Relaxed structures from a DFT study of interstitial H near the interface of HfO2/SiO2 on Si(110)

They can include metastable forms and reference structures, such as a clean host or a free molecule. Learned potentials proposed many of the starting structures, and made any amorphous part.

A periodic cell (H9Hf68O260Si244, charge +1), relaxed in HSE06:
581
Lattice="10.8885 11.549 0 -10.8885 11.549 0 -0.6497 0.8591 35.8661" pbc="T T T"
Si 2.397 5.856 0.185
Si 2.397 17.404 0.185
Si -2.871 6 0.293
Si 1.174 7.91 0.329
Si -4.179 7.975 0.271
Si 6.71 7.975 0.27
Si -8.344 9.861 0.254
Si 2.544 9.861 0.254
Si -2.989 10.038 0.344
Si 7.9 10.038 0.342
Si -2.87 17.549 0.294
Si 1.175 19.458 0.33
Si -4.125 15.512 0.364
Si 6.764 15.511 0.363
Si -4.389 11.931 0.533
Si 6.499 11.93 0.531
Si -2.782 13.598 0.529
Si 8.107 13.598 0.527
Si -8.301 13.686 0.474
Si 2.587 13.686 0.476
Si 1.11 3.942 0.551
Si -9.654 11.773 0.568
Si 1.235 11.774 0.568
Si 1.11 15.491 0.551
Si 3.926 5.964 2.089
Si 3.926 17.512 2.089
Si -5.585 7.907 2.191
Si 5.303 7.908 2.19
Si -7.002 9.798 2.229
Si 3.887 9.799 2.228
Si -1.552 5.981 2.283
Si -0.17 7.918 2.29
Si -1.561 9.855 2.272
Si -5.539 15.618 2.281
Si 5.35 15.618 2.281
Si -1.552 17.529 2.283
Si -0.169 19.467 2.291
Si -1.56 21.403 2.271
Si -1.449 2.098 2.428
Si -5.711 11.754 2.409
Si 5.178 11.755 2.406
Si -1.449 13.647 2.429
Si -6.957 13.727 2.382
Si 3.931 13.728 2.384
Si -0.123 0.17 2.457
Si -0.196 4.058 2.454
Si -0.122 11.72 2.457
Si -0.195 15.606 2.455
Si 2.588 5.989 4.114
Si 2.589 17.537 4.116
Si -2.884 5.997 4.213
Si -4.272 7.895 4.165
Si 1.187 7.894 4.211
Si 6.616 7.895 4.164
Si -8.323 9.794 4.201
Si -2.897 9.81 4.211
Si 2.565 9.795 4.2
Si 7.991 9.81 4.209
Si -4.249 11.735 4.246
Si 6.638 11.735 4.244
Si -4.229 15.623 4.229
Si 6.659 15.622 4.23
Si -2.883 17.547 4.213
Si 1.187 19.441 4.212
Si 1.206 4.091 4.309
Si -9.642 11.734 4.308
Si 1.246 11.735 4.309
Si -8.351 13.708 4.265
Si -2.907 13.67 4.262
Si 2.539 13.708 4.27
Si 7.981 13.67 4.26
Si 1.206 15.64 4.311
Si -1.532 5.99 6.139
Si 3.913 5.981 6.09
Si -5.612 7.892 6.096
Si -0.153 7.896 6.148
Si 5.276 7.894 6.095
Si -6.955 9.814 6.126
Si -1.532 9.813 6.142
Si 3.933 9.816 6.126
Si -5.612 11.748 6.149
Si 5.276 11.75 6.146
Si -6.954 13.686 6.146
Si -5.607 15.614 6.131
Si 5.282 15.613 6.133
Si -1.53 17.538 6.138
Si 3.912 17.529 6.093
Si -0.152 19.444 6.149
Si -1.533 21.36 6.14
Si -1.525 2.13 6.177
Si -0.171 4.069 6.217
Si -0.171 11.744 6.16
Si 10.716 11.742 6.159
Si -1.524 13.68 6.178
Si 3.932 13.687 6.155
Si -0.169 15.618 6.22
Si -2.907 5.986 8.039
Si -4.283 7.892 8.025
Si 6.606 7.892 8.024
Si -9.665 11.743 8.025
Si 1.223 11.749 8.027
Si -2.903 17.537 8.039
Si 1.207 4.055 8.134
Si 2.574 5.97 8.056
Si 1.226 7.909 8.055
Si -8.308 9.824 8.062
Si -2.917 9.81 8.059
Si 2.58 9.828 8.061
Si 7.969 9.811 8.056
Si -4.258 11.755 8.066
Si 6.627 11.755 8.062
Si -8.324 13.682 8.053
Si -2.891 13.681 8.104
Si 2.571 13.684 8.071
Si 7.994 13.682 8.1
Si -4.251 15.603 8.053
Si 1.207 15.602 8.137
Si 6.632 15.603 8.058
Si 2.576 17.516 8.062
Si 1.226 19.453 8.058
Si -1.482 6.006 9.9
Si -5.643 7.885 9.947
Si 5.244 7.896 9.945
Si -0.193 11.732 9.864
Si -1.476 17.547 9.898
Si -0.201 23.279 9.857
Si -1.492 2.124 10.009
Si 3.912 5.941 10.018
Si -0.142 7.922 9.957
Si -6.98 9.825 10.025
Si -1.538 9.821 9.966
Si 3.903 9.832 10.025
Si -5.622 11.75 9.981
Si 5.261 11.757 9.972
Si -6.993 13.688 9.99
Si -1.485 13.677 10.009
Si 3.888 13.69 10.019
Si -5.588 15.585 9.99
Si 5.301 15.581 9.998
Si 3.909 17.483 10.026
Si -0.142 19.469 9.962
Si -1.542 21.366 9.964
Si -0.176 4.077 10.055
Si -0.162 15.624 10.067
Si -9.782 11.715 11.745
Si -2.803 6 11.793
Si -4.186 7.881 11.771
Si 6.709 7.889 11.763
Si 1.116 11.737 11.75
Si -4.203 11.767 11.847
Si 6.657 11.771 11.846
Si -8.577 13.724 11.776
Si 2.365 13.721 11.847
Si -4.029 15.574 11.78
Si 6.846 15.579 11.795
Si -2.802 17.556 11.788
Si 1.232 7.879 11.868
Si -2.846 9.818 11.933
Si 8.037 9.837 11.929
Si 1.236 19.411 11.871
Si 2.529 5.949 11.964
Si -8.375 9.838 11.957
Si 2.515 9.85 11.963
Si -2.777 13.611 11.978
Si 8.088 13.611 11.964
Si 2.542 17.489 11.982
Si 1.004 4.088 12.115
Si 1.026 15.621 12.121
Si -6.993 13.87 13.392
Si -5.53 15.68 13.487
Si 5.369 15.655 13.522
Si -5.72 11.957 13.603
Si 5.148 11.991 13.602
Si 3.831 13.9 13.592
Si -5.504 8.004 13.668
Si 5.395 8.035 13.659
Si -6.807 9.907 13.735
Si 4.088 9.933 13.74
Si -0.137 11.718 13.698
Si -0.144 23.282 13.695
Si -1.616 6.008 13.802
Si 4.067 6.046 13.76
Si -0.078 7.786 13.78
Si -1.399 9.692 13.841
Si -1.616 17.543 13.792
Si 4.066 17.557 13.793
Si -0.086 19.33 13.775
Si -1.398 21.242 13.833
Si -1.698 1.9 14.092
Si -0.48 3.99 14.138
Si -1.672 13.454 14.11
Si -0.449 15.543 14.139
O -9.672 11.94 14.684
O 1.225 11.874 14.666
H -2.607 6.213 14.894
O -4.538 8.343 14.949
H 5.867 12.234 14.854
H -5.097 12.318 14.88
H -2.608 17.753 14.883
O 6.353 8.335 14.954
O 3.29 14.341 15.117
O -7.615 14.37 15.064
O 0.841 7.784 15.174
O -5.298 15.462 15.165
O 5.63 15.512 15.188
O 0.816 19.334 15.182
O 3.511 5.518 15.276
O -2.145 9.335 15.273
H -8.532 14.178 15.301
O 3.509 17.031 15.283
O -2.143 20.884 15.264
O -7.046 9.696 15.359
O 3.854 9.697 15.363
O -2.656 13.041 15.393
O 8.238 13.024 15.391
O 0.256 4.166 15.649
O 0.236 15.785 15.644
Si 4.108 15.588 15.838
Si -3.625 9.242 15.924
Si 7.273 9.231 15.931
Si -6.743 15.69 15.87
O -4.049 10.809 16.068
O 6.853 10.791 16.108
Si -9.658 11.523 16.238
Si 1.25 11.528 16.231
O 0.435 10.137 16.346
O 0.415 21.692 16.33
Si 0.924 8.611 16.552
Si -3.275 12.137 16.618
Si 7.62 12.134 16.627
Si 0.901 20.16 16.555
Si -7.46 9.899 16.886
Si 3.439 9.901 16.89
O -8.203 11.344 16.898
O 2.693 11.339 16.916
O -10.359 12.706 17.02
O 0.496 12.672 17.019
Si -0.163 4.476 17.183
O 2.415 8.667 17.175
Si -0.142 16.047 17.183
O 2.392 20.229 17.176
O -1.517 5.356 17.323
O -3.723 8.521 17.346
O 7.188 8.489 17.344
O -1.501 16.923 17.346
O -6.889 15.451 17.412
O 4.046 15.472 17.423
O -4.358 12.966 17.522
O 6.538 12.965 17.522
O -2.11 11.641 17.625
O 8.8 11.659 17.631
O -0.054 8.022 17.662
O -0.076 19.596 17.677
O -0.492 3.146 18.029
O 1.024 5.242 17.969
O -0.47 14.707 18.013
O 1.041 16.81 17.981
O -6.386 9.922 18.089
O 4.516 9.911 18.095
Si 0.469 1.926 18.419
Si 0.476 13.472 18.396
O -3.851 5.897 18.618
O -3.842 17.438 18.633
Si -2.265 5.753 18.684
Si -2.253 17.3 18.704
O -8.961 13.868 19.011
O 1.931 13.857 19
O -1.912 7.328 19.124
Si -4.371 13.354 19.108
Si 6.515 13.355 19.104
Hf -4.041 7.942 19.175
Si -0.414 7.998 19.215
O -1.909 18.874 19.159
Hf -4.033 19.489 19.181
Si -0.416 19.556 19.235
O -3.593 14.726 19.331
O 7.303 14.721 19.331
Hf 3.65 15.265 19.34
Hf -7.239 15.266 19.382
Hf -1.767 11.131 19.485
Hf 9.11 11.133 19.494
O -0.107 1.005 19.645
Si 1.225 5.529 19.576
O -0.113 12.565 19.636
Si 1.241 17.095 19.586
O -6.119 7.919 19.661
O 4.779 7.91 19.67
Si -6.664 9.494 19.653
Si 4.229 9.485 19.656
O -5.878 13.608 19.748
O 5.009 13.609 19.742
O 2.81 5.551 19.793
O 2.825 17.119 19.814
O -0.513 9.435 19.95
O -3.167 9.625 19.874
O 7.717 9.628 19.874
O 0.575 6.974 19.962
O -3.617 12.169 19.963
O 7.263 12.166 19.963
O 0.588 18.539 19.971
O -0.516 20.994 19.965
O -1.907 4.995 20.068
O -8.15 9.817 20.136
O 2.741 9.804 20.134
O -1.9 16.53 20.081
O 0.552 4.365 20.461
O 0.567 15.923 20.461
O -5.875 16.349 20.502
O 5.011 16.337 20.495
Hf -3.903 4.556 20.715
O -5.642 10.14 20.716
O 5.244 10.13 20.729
Hf -3.895 16.105 20.726
O -4.193 6.727 21
O -4.177 18.276 21.01
Hf -9.277 12.999 21.083
Hf 1.612 13.008 21.066
O -7.884 14.497 21.134
O 2.998 14.496 21.122
Hf 4.512 6.665 21.446
Hf 4.484 18.196 21.415
O -1.85 11.282 21.521
O 9.034 11.297 21.528
Hf -3.967 10.765 21.599
Hf 6.915 10.772 21.607
O -7.712 12.032 21.807
O 3.174 12.032 21.795
Hf -0.802 4.688 21.918
Hf -0.791 16.194 21.92
O 3.105 7.977 22.03
O -10.165 11.201 21.986
O 0.723 11.198 21.982
Hf -6.293 13.649 21.999
Hf 4.588 13.656 21.979
O 3.085 19.519 22.018
O -1.348 7.439 22.089
Hf 2.491 10.002 22.146
O -4.498 14.615 22.06
O 6.386 14.616 22.053
O -1.334 19.018 22.101
Hf -0.895 9.427 22.224
Hf -8.4 9.995 22.151
Hf -0.89 21 22.239
O -2.826 5.036 22.509
O -2.804 16.582 22.511
O -3.095 9.207 22.584
O -5.227 12.004 22.629
O 5.656 12.012 22.627
O -3.093 20.768 22.593
O -1.436 2.909 22.704
O -1.446 14.421 22.697
O 1.018 2.157 22.823
O 3.409 5.584 22.79
Hf -3.161 7.125 22.808
O 1.01 13.708 22.814
O 3.397 17.13 22.787
Hf -3.137 18.678 22.811
O 0.95 8.778 22.931
O 0.531 5.556 22.971
O 0.513 17.098 22.979
O 0.951 20.338 22.953
O -5.286 7.397 23.095
O 5.621 7.404 23.106
Hf -0.747 12.422 23.237
Hf 10.132 12.447 23.246
Hf 1.787 6.98 23.453
Hf 1.776 18.525 23.45
O -7.13 14.446 23.72
O 3.756 14.445 23.714
Hf 7.571 14.471 23.749
O -7.102 10.014 23.764
O 3.786 10.021 23.766
Hf -3.312 14.443 23.755
O -1.095 10.484 23.883
O -2.656 12.517 23.879
O 8.227 12.548 23.87
O -1.097 22.06 23.896
O -4.911 16.23 24.452
O 5.978 16.235 24.45
Hf -6.874 16.397 24.537
Hf 4.012 16.394 24.53
Hf -6.006 8.483 24.626
Hf 4.884 8.495 24.63
O -4.604 10.115 24.629
O 6.284 10.127 24.631
Hf -5.92 11.666 24.584
Hf 4.968 11.682 24.581
O -2.556 6.717 24.747
Hf -8.976 13.849 24.744
Hf 1.91 13.848 24.735
O -2.552 18.259 24.749
O 3.343 7.109 24.829
O -4.837 13.412 24.801
O 6.051 13.424 24.805
O 3.334 18.655 24.825
O -10.694 12.716 25.012
O 0.201 12.697 25.004
O 2.092 4.281 25.269
O -7.756 12.326 25.257
O 3.131 12.331 25.255
O 2.091 15.828 25.265
O 0.695 6.8 25.354
Hf -2.609 10.526 25.413
Hf 8.274 10.527 25.42
O 0.692 18.347 25.356
O -2.94 3.523 25.649
O -2.941 15.06 25.647
Hf -3.742 5.445 26.018
O -5.028 7.084 25.999
O -1.198 9.191 25.991
Hf -3.741 16.989 26.014
O -5.022 18.631 26.001
O -1.209 20.734 25.983
Hf -1.086 7.318 26.113
Hf -1.087 18.863 26.117
O -1.984 12.012 26.467
O 8.901 12.018 26.466
O -6.383 9.228 26.595
O 4.508 9.226 26.595
O -5.637 11.803 26.638
O 5.247 11.803 26.637
O 3.895 5.413 26.657
Hf -4.451 13.89 26.748
Hf 6.443 13.895 26.748
O 3.895 16.962 26.654
Hf 1.755 5.678 26.811
Hf 1.756 17.225 26.806
O -9.284 13.602 26.888
O 1.601 13.602 26.882
O -3.528 9.855 27.081
O 7.36 9.859 27.09
Hf -10.983 12.076 27.052
Hf -0.092 12.071 27.05
O -6.48 14.111 27.209
O 4.411 14.112 27.211
O -2.302 6.133 27.324
O -2.303 17.676 27.325
O -9.154 10.837 27.376
O 1.738 10.836 27.375
Hf -7.638 12.349 27.416
Hf 3.25 12.353 27.413
O -4.657 15.82 27.409
O 6.232 15.823 27.413
Hf -6.433 7.337 27.466
Hf 4.46 7.335 27.465
O 0.148 4.675 27.576
O 2.448 7.543 27.606
O 0.147 16.227 27.574
O 2.444 19.092 27.606
Hf -5.175 10.206 27.92
Hf 5.709 10.209 27.923
O -0.118 7.413 27.975
O -0.126 18.968 27.979
Hf 1.121 9.04 28.273
Hf 1.118 20.59 28.274
Hf -6.486 15.736 28.431
Hf 4.4 15.736 28.431
O -0.421 1.765 28.481
O 2.463 4.556 28.475
O -0.49 10.457 28.487
O -4.053 13.173 28.512
O 6.837 13.167 28.51
O -0.42 13.31 28.479
O 2.461 16.105 28.473
O -0.494 22.009 28.485
Hf 1.041 3.051 28.706
Hf 1.037 14.6 28.701
O -5.55 8.504 28.94
O 5.336 8.506 28.94
Hf -1.118 5.677 28.983
O -6.601 11.436 29.015
O 4.284 11.438 29.015
Hf -1.119 17.225 28.985
O -5.982 17.613 29.034
O 4.901 17.614 29.035
O -8.254 13.382 29.267
O 2.633 13.385 29.263
O -2.631 4.625 29.733
O -2.831 11.297 29.677
O 8.057 11.294 29.687
O -2.632 16.174 29.735
Si -1.363 10.651 29.849
Si -1.362 22.201 29.851
Si -3.57 12.706 29.968
Si 7.316 12.705 29.969
O 0.195 4.346 30.138
O 1.747 8.958 30.076
O 0.193 15.891 30.137
O 1.746 20.508 30.077
O -6.207 14.844 30.328
O 4.679 14.846 30.327
O -1.649 9.187 30.365
O -1.638 20.736 30.369
O -1.161 6.752 30.642
Hf -5.53 7.227 30.642
Hf 5.36 7.228 30.641
Hf -6.782 12.688 30.592
Hf 4.103 12.691 30.591
O -2.552 13.747 30.635
O 8.333 13.747 30.636
O -1.162 18.299 30.645
O -0.456 11.497 30.876
O -4.858 12.456 30.901
O 6.027 12.457 30.9
O -0.451 23.049 30.874
O -3.668 7.575 31.033
O -3.666 19.13 31.029
Si -2.717 3.747 31.075
Si -2.716 15.295 31.077
Si -2.105 7.913 31.214
Si -2.104 19.462 31.215
O -6.899 8.397 31.387
O 3.99 8.395 31.387
Si 2.398 8.49 31.499
Si 2.397 20.04 31.499
O 0.429 2.324 31.649
Si 0.051 3.905 31.709
O 0.429 13.871 31.651
Si 0.052 15.452 31.709
Si -5.694 15.599 31.723
Si 5.193 15.6 31.722
O -6.048 17.146 31.709
O 4.837 17.146 31.71
O 1.792 7.049 31.919
O -4.098 15.452 31.886
O 6.789 15.456 31.883
O 1.792 18.599 31.919
O -1.499 4.089 32.112
O -7.589 11.782 32.132
O 3.296 11.784 32.13
Si -11.103 12.455 32.136
Si -0.217 12.453 32.137
O -1.498 15.637 32.113
O 1.101 4.668 32.667
O 1.995 9.521 32.661
O 1.102 16.216 32.665
O 1.994 21.071 32.661
O -1.903 8.322 32.766
O -6.457 14.665 32.831
O 4.43 14.665 32.83
O -1.904 19.869 32.768
O -1.601 12.661 32.941
O 9.29 12.661 32.94
Si -8.603 11.032 33.141
Si 2.284 11.032 33.141
O -10.019 11.798 33.118
O 0.866 11.794 33.119
Si 1.288 6.202 33.186
Si 1.289 17.75 33.185
O -0.177 6.624 33.685
O -0.177 18.172 33.684
Si -1.31 7.677 34.096
Si -1.309 19.224 34.097
O 2.272 6.415 34.479
Si -1.925 12.701 34.513
Si 8.964 12.7 34.512
Si -6.529 14.617 34.457
Si 4.359 14.617 34.457
O 2.272 17.963 34.478
O -8.141 10.934 34.705
O 2.746 10.935 34.704
O -2.467 6.887 34.9
H -5.73 8.803 34.947
H 5.159 8.802 34.947
O -2.715 11.335 34.907
O 8.173 11.335 34.905
O -2.74 14.041 34.937
O 8.15 14.041 34.936
O -8.071 14.626 34.94
O 2.819 14.625 34.942
O -2.466 18.434 34.901
O -0.634 8.83 35.01
O -5.851 13.25 35.016
O 5.039 13.25 35.014
O -5.769 15.964 34.966
O 5.12 15.964 34.965
O -0.633 20.378 35.01
O -0.511 1.246 35.247
O -0.511 12.797 35.247
H -0.488 4.626 35.283
H -0.488 16.174 35.283
